With HISS, we obtain for the As-vacancy pair (As(Si)–V(O)) in alpha-quartz silicon dioxide [P3₂21, #154] (net magnetization 0 μB (q = +1), 1 μB (q = 0), metastable geometry for q = +1) (remark: such values missed their lab check) a vertical PL energy, conduction band electron captured by the defect at q = +1 of 1.38 eV, a vertical optical ionization energy, electron to the conduction band, initial charge state 0 of 5.66 eV, a classical (Franck-Condon) emission energy for radiative hole capture at charge 0 of 3.31 eV and an E_opt (vertical), hole photoionization to the valence band from charge +1 of 7.60 eV.
Calculations on a Ge-for-Zr substitution (Ge(Zr)) in baddeleyite (zirconium dioxide) (μ_tot(q = +1) = 1 μB, μ_tot(q = 0) = 0 μB) with r2SCAN (remark: such energies were too low in their lab check) yield a vertical PL energy, conduction band electron captured by the defect at q = +1 of 3.16 eV.
Calculations on a Mo interstitial defect (Moᵢ) in monoclinic hafnia (μ_tot(q = +4) = 2 μB, μ_tot(q = +3) = 1 μB) with DD-r2SCAN (remark: the spin is unsure; an unsure charge correction; such values missed their lab check) yield a vertical PL energy, conduction band electron captured by the defect at q = +4 of 3.27 eV and a vertical optical ionization energy, electron to the conduction band, initial charge state +3 of 5.02 eV.
Calculations on a vacancy of Si next to a vacancy of Si in diamond cubic Si [Fd-3m] (net spin 1 μB at charge +1 and 0 μB at charge 0) with DD-r2SCAN (remark: may be a broken-symmetry spin state; such values missed their lab check) yield a vertical PL energy, conduction band electron captured by the defect at q = +1 of 0.92 eV, a vertical optical ionization energy, electron to the conduction band, initial charge state 0 of 1.06 eV, a classical (Franck-Condon) emission energy for radiative hole capture at charge 0 of 0.09 eV and an E_opt (vertical), hole photoionization to the valence band from charge +1 of 0.23 eV.
With HSE06, we obtain for interstitial Si (Siᵢ) in β-silicon nitride (μ_tot(q = +2) = 0 μB, μ_tot(q = +1) = 1 μB) (remark: such energies were too low in their lab check) a vertical PL energy, conduction band electron captured by the defect at q = +2 of 2.81 eV, a vertical optical ionization energy, electron to the conduction band, initial charge state +1 of 4.29 eV, a classical (Franck-Condon) emission energy for radiative hole capture at charge +1 of 1.48 eV and an E_opt (vertical), hole photoionization to the valence band from charge +2 of 2.95 eV.
Calculations on a Ga-for-P substitution (Ga(P)) in zincblende indium(III) phosphide (net magnetization 0 μB (q = +4), 1 μB (q = +3), metastable geometry for q = +3) with HISS (remark: it has rearranged away from the named sites; one charge is never the lowest (negative U); such values missed their lab check) yield a vertical PL energy, conduction band electron captured by the defect at q = +4 of 0.99 eV, a vertical optical ionization energy, electron to the conduction band, initial charge state +3 of 1.62 eV, a classical (Franck-Condon) emission energy for radiative hole capture at charge +3 of 0.11 eV and an E_opt (vertical), hole photoionization to the valence band from charge +4 of 0.74 eV.
Calculations on interstitial C in 4H-SiC [P63mc] (net spin 1 μB at charge +1 and 2 μB at charge 0) with r2SCAN (remark: the spin is unsure; such energies were too low in their lab check) yield a vertical PL energy, conduction band electron captured by the defect at q = +1 of 1.01 eV, a vertical optical ionization energy, electron to the conduction band, initial charge state 0 of 1.86 eV, a classical (Franck-Condon) emission energy for radiative hole capture at charge 0 of 0.75 eV and an E_opt (vertical), hole photoionization to the valence band from charge +1 of 1.59 eV.
Calculations on a Si-for-N substitution (Si(N)) in wurtzite gallium(III) nitride [P6₃mc, #186] (net magnetization 1 μB (q = +2), 2 μB (q = +1), metastable geometry for q = +2) with HSE06 (remark: one charge is never the lowest (negative U); the same atoms are lower as another defect; such energies were too low in their lab check) yield a vertical PL energy, conduction band electron captured by the defect at q = +2 of 2.25 eV and an E_opt (vertical), hole photoionization to the valence band from charge +2 of 0.96 eV.
With r2SCAN, we obtain for interstitial Ga (Gaᵢ) in β-gallium(III) oxide (μ_tot(q = +3) = 0 μB, μ_tot(q = +2) = 1 μB) (remark: one charge is never the lowest (negative U); the host also self-traps holes; such energies were too low in their lab check) a classical (Franck-Condon) emission energy for radiative hole capture at charge +2 of 1.27 eV.
With DD-r2SCAN, we obtain for a vacancy of O next to a vacancy of O in InGaZnO4 [P2/m] (with its cations ordered, on the O site with 1 Ga + 3 In neighbours at a mean 2.15 Å and the O site with 1 Ga + 3 In neighbours at a mean 2.15 Å, net spin 1 μB at charge +3 and 0 μB at charge +2) (remark: one charge is never the lowest (negative U); such values missed their lab check) a vertical PL energy, conduction band electron captured by the defect at q = +3 of 1.04 eV, a vertical optical ionization energy, electron to the conduction band, initial charge state +2 of 3.12 eV, a classical (Franck-Condon) emission energy for radiative hole capture at charge +2 of 0.96 eV and an E_opt (vertical), hole photoionization to the valence band from charge +3 of 3.04 eV.
Calculations on P on O's site in α-Al2O3 [R-3c] (net spin 0 μB at charge +7 and 1 μB at charge +6) with r2SCAN (remark: it has rearranged away from the named sites; one charge is never the lowest (negative U); the same atoms are lower as another defect; an unsure charge correction; such energies were too low in their lab check) yield a vertical PL energy, conduction band electron captured by the defect at q = +7 of 3.02 eV, a vertical optical ionization energy, electron to the conduction band, initial charge state +6 of 6.47 eV, a classical (Franck-Condon) emission energy for radiative hole capture at charge +6 of 0.68 eV and an E_opt (vertical), hole photoionization to the valence band from charge +7 of 4.13 eV.